First-principles data

According to PBE0-D3(BJ)//ωB97X-D3(BJ), the gas-phase dissociative electron attachment e⁻ + Ti(NHtBu)(OMe)3 → Ti(OMe)3⁻ + NHtBu (remark: not checked against measurements) has a thermochemical threshold energy at 0 K of 3.26 eV.